According to PBE, Li$_{2}$AgBr$_{3}$ (lithium silver bromide) [C2/m] has a mean distance from the Br site to its first shell of neighbours of 2.766 Å.